Crystal & Symmetry & Case & Theory & Remark & Result & lab value \\
\hline
SbO(AsO4) & C2/c & spin-unpolarized & r2SCAN+rVV10 & - & formation enthalpy -1.43 eV/atom & - \\
Cu3AsP & P-3m1 & - & r2SCAN+rVV10 & - & mass density 6.52 g/cm³; energy above the lowest-energy combination of other phases 28 meV atom⁻¹; E_coh 3.84 eV/atom; total DOS at the Fermi energy 0.39 per eV per atom & - \\
TaRu16Si15 & Fm-3m & - & r2SCAN, from the Fermi surface & - & mean plasma frequency 3.90 eV & - \\
Sn2VO4 & P4_2/mbc & - & HSE06 & - & calculated direct gap Eg^dir 1.52 eV & - \\
Ca4P2Te (110) & I-42d & - & r2SCAN & - & surface energy σ 0.78 J/m2 & - \\
MoCr3H4 & P6_3/mmc & - & PBEsol & - & bulk modulus 268 GPa & - \\
Ba3Ti4O9 & C2 & - & r2SCAN+U & - & mass density 5.73 g/cm³; energy above the lowest-energy combination of other phases 57 meV atom⁻¹ & - \\
Ba3Nb2Mo2O12 & Ama2 & - & PBEsol & - & elastic shear modulus 113 GPa; tensile modulus 285 GPa & - \\
LaTiAg6 & R3m & - & r2SCAN & - & average volume per atom 20.2 Å³ per atom & - \\
BaZnPtTe3 & Pmn2_1 & - & r2SCAN & - & mass density 7.08 g/cm³; energy above the lowest-energy combination of other phases 118 meV atom⁻¹; E_coh 3.60 eV/atom & - \\
LiBiO2(OH)2 & P2_1/c & - & r2SCAN+rVV10 & - & mass density 6.30 g/cm³; energy above the lowest-energy combination of other phases -4 meV atom⁻¹; E_coh 3.82 eV/atom & - \\
FeHfZrS5 & P2_1/m & - & r2SCAN+rVV10 & - & average volume per atom 20.5 Å³ per atom & - \\
Ag2ZnRuO4 & C2/c & - & r2SCAN & - & magnetization M 0.00 μB/atom & - \\
ZnSb2Te4 & Fd-3m & - & HSEsol & - & mass density 6.04 g/cm³; energy above the lowest-energy combination of other phases 107 meV atom⁻¹ & - \\
VSi2 & Cmcm & - & r2SCAN & - & mass density 4.60 g/cm³; E_coh 4.94 eV/atom; total DOS at the Fermi energy 0.451 per eV per atom & VSi2 (hexagonal, P6222): density 4.5 g/cm³ \\
BiRuO5 & Cc & - & r2SCAN+rVV10 & - & mass density 7.83 g/cm³; E_coh 4.27 eV/atom & - \\
Co2NiGa4 (101) & I4/mmm & - & r2SCAN & - & surface energy σ 1.31 J/m2 & - \\
GaV4S8 & F-43m & (210) surface & PBEsol & - & surface energy σ 0.65 J/m2 & - \\
Ca3MoO5 & C2/m & - & r2SCAN & - & formation enthalpy -2.77 eV/atom & - \\
Zr4PtSi4 & C2/m & - & r2SCAN & - & magnetization M 0.00 μB/atom & - \\
CoPd5Si3 & Amm2 & - & PBEsol & the magnetic order is undecided & site magnetic moment (max.) 0.83 μ_B; saturation magnetic polarisation Js 0.08 T; Fermi-level spin polarization magnitude 40 %; energy by which FM order is favored over the best competing order 4 meV per magnetic atom & - \\
rhombohedral FeF3 & R-3c & - & HSE06 & - & average altermagnetic spin splitting (HSE06) 0.014 eV & - \\
FeZrO4 & Pc & - & r2SCAN+U & - & average volume per atom 10.8 Å³ per atom & - \\
AlWO5 & P2_1 & - & r2SCAN+rVV10 & - & formation enthalpy -2.49 eV/atom & - \\